Relaxed structures from a DFT study of the aqueous cleavage of the Ge-O bond of Ge(OH)3-OGe(OH)3 (a cluster model of GeO2) by HF; no further explicit waters

They can include metastable forms and fragments. Learned potentials proposed many of the starting structures.

The reactants' complex (1 F, 2 Ge, 7 H and 7 O atoms, singlet), relaxed in B3LYP-D4 in a continuum of water:
17
pbc="F F F"
O 0.891 0.885 3.107
Ge 0.41 0.904 1.41
O -0.962 2.011 1.379
O 1.727 1.323 0.281
O -0.046 -0.729 0.867
Ge 0.101 -1.407 -0.761
O 1.604 -0.909 -1.541
O 0.119 -3.167 -0.762
O -1.362 -0.779 -1.599
F -2.39 1.377 -0.954
H 1.72 0.401 3.258
H -1.507 1.884 0.574
H 1.939 2.271 0.253
H 1.892 -0.051 -1.163
H -0.752 -3.553 -0.569
H -1.402 -0.981 -2.55
H -1.982 0.519 -1.232

The products' complex (1 F, 2 Ge, 7 H and 7 O atoms, singlet), relaxed in B3LYP-D4 in a continuum of water:
17
pbc="F F F"
O 0.059 3.47 0.088
Ge 0.075 1.705 0.055
O -0.053 0.914 1.65
O -1.274 1.307 -1.015
O 1.615 0.981 -0.488
Ge -0.034 -2.277 -0.147
O -0.157 -1.914 1.572
O -1.376 -1.597 -1.095
O 1.464 -1.788 -0.922
F -0.074 -4.024 -0.244
H 0.778 3.844 0.625
H -0.821 1.22 2.16
H -1.376 0.334 -1.112
H 1.949 1.381 -1.309
H -2.248 -1.807 -0.719
H 1.603 -0.814 -0.809
H -0.129 -0.936 1.71

An intermediate (1 F, 2 Ge, 7 H and 7 O atoms, singlet), relaxed in B3LYP-D4 in a continuum of water:
17
pbc="F F F"
O 1.609 -0.553 1.22
Ge 1.643 0.675 -0.083
O 1.693 2.33 0.534
O 3.092 0.597 -1.086
O 0.219 0.293 -1.048
Ge -1.485 -0.016 -0.616
O -2.248 -1.444 -1.361
O -0.857 -1.474 0.817
O -2.156 0.877 0.771
F -2.156 1.172 -1.808
H 0.06 -1.281 1.15
H 0.91 2.549 1.066
H 3.221 -0.278 -1.487
H -2.756 -1.178 -2.145
H -0.832 -2.371 0.442
H -2.032 0.393 1.602
H 2.075 -0.291 2.032

An intermediate (1 F, 2 Ge, 7 H and 7 O atoms, singlet), relaxed in B3LYP-D4 in a continuum of water:
17
pbc="F F F"
O -1.71 -0.948 2.342
Ge -1.736 -0.235 0.731
O -1.801 -1.401 -0.582
O -3.092 0.882 0.851
O -0.207 0.7 0.393
Ge 1.594 0.186 -0.637
O 1.794 1.955 -0.66
O 2.075 -0.757 0.793
O 0.459 -0.559 -1.808
F 3.103 -0.226 -1.547
H -1.079 -1.684 2.419
H -1.028 -1.242 -1.183
H -3.26 1.365 0.024
H 2.644 2.194 -1.066
H 1.422 -0.683 1.507
H 0.939 -1.073 -2.479
H -0.119 1.525 0.903
